the GaSb0.75As0.25/In0.1875Al0.25Ga0.5625As0.3125Sb0.6875 heterojunction (substrate: InP(001)) was studied in HSE06+SOC, where its conduction band offset E_c(In0.1875Al0.25Ga0.5625As0.3125Sb0.6875) − E_c(GaSb0.75As0.25) equals 0.0887 eV, its valence band offset E_v(GaSb0.75As0.25) − E_v(In0.1875Al0.25Ga0.5625As0.3125Sb0.6875) equals 0.0904 eV, its calculated E_g(GaSb0.75As0.25) equals 0.634 eV and its calculated E_g(In0.1875Al0.25Ga0.5625As0.3125Sb0.6875) equals 0.813 eV.

Si0.3125Ge0.6875/Si0.75Ge0.25 on Si(001) was studied in HSE06+SOC, where its conduction band offset E_c(Si0.75Ge0.25) − E_c(Si0.3125Ge0.6875) equals -0.169 eV, its valence band offset E_v(Si0.3125Ge0.6875) − E_v(Si0.75Ge0.25) equals 0.454 eV, its calculated E_g(Si0.3125Ge0.6875) equals 0.651 eV and its calculated E_g(Si0.75Ge0.25) equals 0.935 eV.

In0.1875Al0.125Ga0.6875As/Al0.1875Ga0.8125As0.8125P0.1875 on GaAs(001) was studied in HSE06+SOC, where its conduction band offset E_c(Al0.1875Ga0.8125As0.8125P0.1875) − E_c(In0.1875Al0.125Ga0.6875As) equals 0.272 eV, its valence band offset E_v(In0.1875Al0.125Ga0.6875As) − E_v(Al0.1875Ga0.8125As0.8125P0.1875) equals 0.182 eV, its calculated E_g(In0.1875Al0.125Ga0.6875As) equals 1.23 eV and its calculated E_g(Al0.1875Ga0.8125As0.8125P0.1875) equals 1.68 eV.

Within HSE06+SOC, Si/Si0.46875Ge0.53125 on Si0.75Ge0.25(110) is found to have a conduction band offset E_c(Si0.46875Ge0.53125) − E_c(Si) of 0.232 eV, a valence band offset E_v(Si) − E_v(Si0.46875Ge0.53125) of -0.449 eV, a calculated E_g(Si) of 1.05 eV and a calculated E_g(Si0.46875Ge0.53125) of 0.836 eV.

the Ga0.8125In0.1875N/GaN heterojunction (substrate: GaN(10−10)) was studied in HSE06+SOC, where its conduction band offset E_c(GaN) − E_c(Ga0.8125In0.1875N) equals 0.483 eV, its calculated E_g(Ga0.8125In0.1875N) equals 2.48 eV and its calculated E_g(GaN) equals 3.22 eV.

Within a dielectric-dependent hybrid+SOC, the β-In0.25Al0.75GaO3/β-Ga1.25Al0.75O3 heterojunction (substrate: β-Ga1.25Al0.75O3(010)) is found to have a conduction band offset E_c(β-Ga1.25Al0.75O3) − E_c(β-In0.25Al0.75GaO3) of 0.293 eV, a calculated E_g(β-In0.25Al0.75GaO3) of 5.64 eV and a calculated E_g(β-Ga1.25Al0.75O3) of 5.97 eV.

Within HSE06+SOC, Al0.1875Ga0.8125N/Al0.0625Ga0.9375N on GaN(0001) is found to have a conduction band offset E_c(Al0.0625Ga0.9375N) − E_c(Al0.1875Ga0.8125N) of -0.131 eV, a calculated E_g(Al0.1875Ga0.8125N) of 3.57 eV and a calculated E_g(Al0.0625Ga0.9375N) of 3.35 eV.

GaAs/In0.25Al0.0625Ga0.6875As0.9375P0.0625 on GaAs(001) was studied in HSE06+SOC, where its conduction band offset E_c(In0.25Al0.0625Ga0.6875As0.9375P0.0625) − E_c(GaAs) equals -0.145 eV, its valence band offset E_v(GaAs) − E_v(In0.25Al0.0625Ga0.6875As0.9375P0.0625) equals -0.0366 eV, its calculated E_g(GaAs) equals 1.30 eV and its calculated E_g(In0.25Al0.0625Ga0.6875As0.9375P0.0625) equals 1.12 eV.

the In0.25Al0.1875Ga0.5625As/In0.1875Al0.375Ga0.4375As0.75Sb0.25 heterojunction (substrate: GaAs(001)) was studied in HSE06+SOC, where its conduction band offset E_c(In0.1875Al0.375Ga0.4375As0.75Sb0.25) − E_c(In0.25Al0.1875Ga0.5625As) equals 0.265 eV, its valence band offset E_v(In0.25Al0.1875Ga0.5625As) − E_v(In0.1875Al0.375Ga0.4375As0.75Sb0.25) equals -0.296 eV, its calculated E_g(In0.25Al0.1875Ga0.5625As) equals 1.26 eV and its calculated E_g(In0.1875Al0.375Ga0.4375As0.75Sb0.25) equals 1.23 eV.

the Ga0.125In0.875P/InP0.75As0.25 heterojunction (substrate: InP(001)) was studied in HSE06+SOC, where its conduction band offset E_c(InP0.75As0.25) − E_c(Ga0.125In0.875P) equals -0.127 eV, its valence band offset E_v(Ga0.125In0.875P) − E_v(InP0.75As0.25) equals -0.125 eV, its calculated E_g(Ga0.125In0.875P) equals 1.35 eV and its calculated E_g(InP0.75As0.25) equals 1.09 eV.

Within HSE06+SOC, the Ge/Si heterojunction (substrate: Ge(001)) is found to have a conduction band offset E_c(Si) − E_c(Ge) of -0.771 eV, a valence band offset E_v(Ge) − E_v(Si) of 0.522 eV, a calculated E_g(Ge) of 0.717 eV and a calculated E_g(Si) of 0.468 eV. In experiments on the interface of Si with Ge, the conduction band offset is 0.16 eV (in size, electron affinity difference from n-n heterojunction barriers, thermal activation energy) and the valence band offset is 0.2 eV (Ge's edge is the higher, (111) face, thin Ge overlayer on (111) Si, varies with sample preparation, probably not pseudomorphic, photoemission spectroscopy).

Within HSE06+SOC, the In0.4375Al0.375Ga0.1875As/GaSb0.3125As0.6875 heterojunction (substrate: InP(001)) is found to have a conduction band offset E_c(GaSb0.3125As0.6875) − E_c(In0.4375Al0.375Ga0.1875As) of -0.0388 eV, a valence band offset E_v(In0.4375Al0.375Ga0.1875As) − E_v(GaSb0.3125As0.6875) of -0.533 eV, a calculated E_g(In0.4375Al0.375Ga0.1875As) of 1.20 eV and a calculated E_g(GaSb0.3125As0.6875) of 0.628 eV.

the AlAs/Ga0.375Al0.625As heterojunction (substrate: GaAs(001)) was studied in HSE06+SOC, where its conduction band offset E_c(Ga0.375Al0.625As) − E_c(AlAs) equals 0.208 eV, its valence band offset E_v(AlAs) − E_v(Ga0.375Al0.625As) equals -0.225 eV, its calculated E_g(AlAs) equals 1.97 eV and its calculated E_g(Ga0.375Al0.625As) equals 1.95 eV.

Within a dielectric-dependent hybrid+SOC, the β-Ga2O3/β-In0.25Al0.75GaO3 heterojunction (substrate: β-Ga2O3(−201)) is found to have a conduction band offset E_c(β-In0.25Al0.75GaO3) − E_c(β-Ga2O3) of 0.544 eV, a calculated E_g(β-Ga2O3) of 5.05 eV and a calculated E_g(β-In0.25Al0.75GaO3) of 5.53 eV.

In0.375Ga0.625As0.0625Sb0.9375/InAs0.9375Sb0.0625 on InAs0.9375Sb0.0625(001) was studied in HSE06+SOC, where its conduction band offset E_c(InAs0.9375Sb0.0625) − E_c(In0.375Ga0.625As0.0625Sb0.9375) equals -0.704 eV, its valence band offset E_v(In0.375Ga0.625As0.0625Sb0.9375) − E_v(InAs0.9375Sb0.0625) equals 0.625 eV, its calculated E_g(In0.375Ga0.625As0.0625Sb0.9375) equals 0.286 eV and its calculated E_g(InAs0.9375Sb0.0625) equals 0.207 eV.

Within HSE06+SOC, the Cd0.3125Zn0.6875Se/Zn0.8125Cd0.1875Se0.875Te0.125 heterojunction (substrate: Zn0.75Cd0.25Se(001)) is found to have a conduction band offset E_c(Zn0.8125Cd0.1875Se0.875Te0.125) − E_c(Cd0.3125Zn0.6875Se) of 0.144 eV, a valence band offset E_v(Cd0.3125Zn0.6875Se) − E_v(Zn0.8125Cd0.1875Se0.875Te0.125) of -0.227 eV, a calculated E_g(Cd0.3125Zn0.6875Se) of 1.91 eV and a calculated E_g(Zn0.8125Cd0.1875Se0.875Te0.125) of 1.83 eV.

the MgS/ZnTe0.25Se0.75 heterojunction (substrate: GaAs(001)) was studied in HSE06+SOC, where its conduction band offset E_c(ZnTe0.25Se0.75) − E_c(MgS) equals -0.481 eV, its valence band offset E_v(MgS) − E_v(ZnTe0.25Se0.75) equals -2.12 eV, its calculated E_g(MgS) equals 4.53 eV and its calculated E_g(ZnTe0.25Se0.75) equals 1.93 eV.

the GaP/GaAs heterojunction (substrate: GaAs0.875P0.125(001)) was studied in HSE06+SOC, where its conduction band offset E_c(GaAs) − E_c(GaP) equals -0.00523 eV, its valence band offset E_v(GaP) − E_v(GaAs) equals -0.340 eV, its calculated E_g(GaP) equals 1.68 eV and its calculated E_g(GaAs) equals 1.34 eV.

the In0.1875Al0.375Ga0.4375As/In0.5Ga0.5As0.8125P0.1875 heterojunction (substrate: GaAs(001)) was studied in HSE06+SOC, where its conduction band offset E_c(In0.5Ga0.5As0.8125P0.1875) − E_c(In0.1875Al0.375Ga0.4375As) equals -0.409 eV, its valence band offset E_v(In0.1875Al0.375Ga0.4375As) − E_v(In0.5Ga0.5As0.8125P0.1875) equals -0.216 eV, its calculated E_g(In0.1875Al0.375Ga0.4375As) equals 1.60 eV and its calculated E_g(In0.5Ga0.5As0.8125P0.1875) equals 0.976 eV.

AlP0.25Sb0.75/AlSb on GaSb(001) was studied in HSE06+SOC, where its conduction band offset E_c(AlSb) − E_c(AlP0.25Sb0.75) equals 0.369 eV, its valence band offset E_v(AlP0.25Sb0.75) − E_v(AlSb) equals -0.101 eV, its calculated E_g(AlP0.25Sb0.75) equals 1.19 eV and its calculated E_g(AlSb) equals 1.46 eV.

the GaP0.0625As0.9375/Ga0.6875In0.3125P heterojunction (substrate: GaAs(001)) was studied in HSE06+SOC, where its conduction band offset E_c(Ga0.6875In0.3125P) − E_c(GaP0.0625As0.9375) equals 0.231 eV, its valence band offset E_v(GaP0.0625As0.9375) − E_v(Ga0.6875In0.3125P) equals 0.374 eV, its calculated E_g(GaP0.0625As0.9375) equals 1.35 eV and its calculated E_g(Ga0.6875In0.3125P) equals 1.96 eV.

the In0.1875Ga0.8125As0.1875Sb0.8125/GaSb heterojunction (substrate: GaSb(001)) was studied in HSE06+SOC, where its conduction band offset E_c(GaSb) − E_c(In0.1875Ga0.8125As0.1875Sb0.8125) equals 0.296 eV, its valence band offset E_v(In0.1875Ga0.8125As0.1875Sb0.8125) − E_v(GaSb) equals -0.0506 eV, its calculated E_g(In0.1875Ga0.8125As0.1875Sb0.8125) equals 0.344 eV and its calculated E_g(GaSb) equals 0.589 eV.

Within HSE06+SOC, the GaAs/Al0.1875Ga0.8125As0.8125P0.1875 heterojunction (substrate: GaAs(001)) is found to have a conduction band offset E_c(Al0.1875Ga0.8125As0.8125P0.1875) − E_c(GaAs) of 0.214 eV, a valence band offset E_v(GaAs) − E_v(Al0.1875Ga0.8125As0.8125P0.1875) of 0.165 eV, a calculated E_g(GaAs) of 1.30 eV and a calculated E_g(Al0.1875Ga0.8125As0.8125P0.1875) of 1.68 eV.

Within a dielectric-dependent hybrid+SOC, PbZr0.25Sn0.75O3/SrZr0.25Sn0.75O3 on PbZr0.25Sn0.75O3(001) (remark: this method failed a lab check: barrier for electrons) is found to have a conduction band offset E_c(SrZr0.25Sn0.75O3) − E_c(PbZr0.25Sn0.75O3) of 0.303 eV.